Crystal; Space group; Theory; Result
La2Rh3PdGe4; P-4m2; DFT-r2SCAN; "logarithmic average phonon frequency ω_log in r2SCAN 13.0 meV; intrinsic London penetration depth calculated with r²SCAN 87 nm; intrinsic coherence length ξ_0 30 nm; relative width of the superconducting gap distribution on the Fermi surface (r2SCAN functional) 64 %; r2SCAN-calculated λ × mean-squared phonon energy 214 meV²"
PdAuH; R3m; DFT-r2SCAN; "logarithmic average phonon frequency ω_log in r2SCAN 18.7 meV; r2SCAN-calculated λ × mean-squared phonon energy 1201 meV²"
Nd9Th; P4/m; DFT-r2SCAN; "logarithmic average phonon frequency ω_log in r2SCAN 7.4 meV; intrinsic London penetration depth calculated with r²SCAN 74 nm; clean-limit coherence length (r2SCAN) 41 nm; relative width of the superconducting gap distribution on the Fermi surface (r2SCAN functional) 16 %; r2SCAN-calculated λ × mean-squared phonon energy 72 meV²"
SrNi2P2; I4/mmm; DFT-r2SCAN; "logarithmic average phonon frequency ω_log in r2SCAN 16.2 meV; intrinsic London penetration depth calculated with r²SCAN 51 nm; clean-limit coherence length (r2SCAN) 162 nm; relative width of the superconducting gap distribution on the Fermi surface (r2SCAN functional) 55 %; r2SCAN-calculated λ × mean-squared phonon energy 276 meV²"